Within RPBE//r2SCAN+rVV10, the reaction HF(g) → F(surface) + 1/2 H2(g) on initially bare Rh(100), after adsorbing 13.9 F per nm² (1.15 nm² cell) (remark: r2SCAN+rVV10 missed its lab check) is found to have an average reaction energy from zero to this coverage of 0.62 eV.
Randomly distributed substitutional N on Rh sites in RhSi (#62) (6.0 defects per 100 lattice sites, i.e. 12% of the Rh sublattice) was studied in DFT (PBEsol) (remark: many defects may have changed form on relaxing), where its mass density equals 7.44 g/cm^3 and its volume change relative to the perfect crystal with the same number of lattice sites (uncertainty at least 0.5 percentage points) equals -0.6 %.